{"formula": "zinc-blende gallium monophosphide", "sg": "F-43m, no. 216", "case": "B atom occupying a Ga lattice site, neutral defects at 1e20 cm⁻³", "xc": "HSE06 (partly with r2SCAN force constants) + T-matrix and Boltzmann transport", "remark": "the same calculation in r2SCAN missed its lab check", "LTC at 300 K with a 20 nm boundary MFP [W/m·K]": 6.71, "LTC at 300 K with a 100 nm boundary MFP [W/m·K]": 15.7, "LTC at 300 K with a 1000 nm boundary MFP [W/m·K]": 36.2}
{"formula": "bixbyite yttrium sesquioxide", "case": "Y vacancy neighboring a Si atom occupying an Y lattice site, in the most stable geometry along its diffusion pathway", "xc": "r2SCAN", "remark": "a rival form or path lies close; not checked against measurements", "relaxation volume for q = -2, EF at the VBM [Å^3]": 1.6, "charge-state -2 relaxation volume, Fermi level pinned to the conduction band edge [Å^3]": -7.1}
{"formula": "gas-phase reaction SnCl4(NCMe) → SnCl4 + MeCN", "case": "NCMe: acetonitrile", "xc": "CCSD(T)//PBE0-D3(BJ)", "remark": "not checked against measurements", "bond dissociation enthalpy (BDE) at 298 K [kJ mol⁻¹]": 22.4}
{"formula": "zinc-blende GeSi", "case": "Ag atom occupying a Si lattice site", "xc": "DD-RSH-CAM", "free-to-bound emission linewidth at 300 K (hole capture in charge state -1) [eV]": 0.20}
{"formula": "a-InGaZnO4 (cooling rate 270 K/ps)", "case": "In atom (bonded to 6 O; 3.07 Å from the defect) at an O vacancy holding two H (charge +2; as one H on metal and a hydroxyl; the missing O was bonded to 2 In and 2 Ga; nearest metals Ga at 1.8 Å, In at 2.0 Å, Ga at 2.4 Å, In at 2.6 Å and In at 3.7 Å)", "xc": "HSE06 on r2SCAN geometries", "remark": "such values missed their lab check, which had only other elements; a learned potential made the glass", "¹¹⁵In NQCC (C_Q) [MHz]": 250}
{"formula": "gaseous Ir(acac)(CO)", "case": "name: (acetylacetonato)(carbonyl)iridium", "xc": "ωB97M-V//ωB97X-D3(BJ)", "energy of the optimised cation relative to the vertically ionised molecule [eV]": -0.16, "anion energy change on optimisation from the neutral molecule's geometry [eV]": -0.47}
{"formula": "an O vacancy near the interface of amorphous Al2O3 on amorphous SiO2", "case": "1.2 Å into the amorphous Al2O3 from interface 1", "xc": "HSE06", "remark": "one site in one model; a nearby site is lower; a lower state of another sort isn't counted; includes a wider rearrangement of the stack; a lower structure may be missing; this method missed its lab check", "(+2/0) charge transition level above the VBM of amorphous Al2O3 [eV]": 3.61}
{"formula": "mono-H-terminated Si(100)-(2×1) (one H bonded to each dimer atom)", "case": "etch step F2(g) → F (on a further Si) + F (on its neighbour Si), with the surface's Si-Si and Si-Si parted (the first reaction of F2 near the Si-Si back bond of (*Si)2(*SiH)SiH), A = 1.18 nm² per surface cell", "xc": "ωB97M-V//r2SCAN+rVV10", "remark": "not checked against measurements", "E(product) − E(separated reactants) [eV]": -6.11}
{"formula": "AlN(0001), with NH2 on three in four of the top Al atoms and NH3 on the rest", "case": "reaction N-H* + Mo(NtBu)2(NMe2)2 → N-Mo(NtBu)(NHtBu)(NMe2)2* (Mo(NtBu)2(NMe2)2 = bis(tert-butylimido)bis(dimethylamido)molybdenum), 1.00 nm² cell", "xc": "ωB97M-V//r2SCAN+rVV10", "remark": "r2SCAN+rVV10 missed its lab check on barriers; a lower path may exist; crowded by its periodic images; the polar slab has an unscreened field; the saddle may be that of another motion", "activation barrier from the adsorbed state [eV]": 2.11, "ETS − E(separated reactants) [eV]": 1.03}
{"formula": "gaseous CH2CHC(O)CHCHCCH", "case": "N2 bath gas at 100 Pa, reactant at 10 Pa", "xc": "unimolecular rate theory on PBE0-D3(BJ)", "remark": "the same calculation in ωB97M-V missed its lab check on main-group rates; faster routes may be missing", "log10(k_max / s⁻¹) for total one-step unimolecular decomposition at 100 °C, with k_max an upper bound": -28.7, "log10(k_max / s⁻¹) for total one-step unimolecular decomposition at 200 °C, with k_max an upper bound": -18.4, "log10(k_max / s⁻¹) for total one-step unimolecular decomposition at 300 °C, with k_max an upper bound": -11.6, "log10(k_max / s⁻¹) for total one-step unimolecular decomposition at 400 °C, with k_max an upper bound": -6.9, "minimum possible temperature for the overall single-step unimolecular decomposition rate to reach 0.01 s⁻¹ [°C]": 550}
{"formula": "TaC(001)/m-HfO2(001)/TaC(001) MIM structure", "case": "Ta atom (bonded to 5 C at 2.16 to 2.29 Å and 1 Hf at 3.08 Å; in the electrode's outer plane) in a stack", "xc": "LAK ΔSCF on r2SCAN geometries", "remark": "atoms' shifts narrowly missed their lab check; one small model of the interface", "Ta 4f XPS binding energy difference (solid vs. Fermi level minus gas-phase TaF5 vs. vacuum level) [eV]": -12.25, "ΔBE (Ta 4f, vs. electrode-interior mean) [eV]": -0.41}
{"formula": "Ru on Ta's site in amorphous Ta75Si25", "case": "mean over sites", "xc": "PBEsol on r2SCAN geometries", "remark": "not checked against measurements; a learned potential made the glass", "substitution energy relative to bulk Ru and bulk Ta [eV]": -0.71}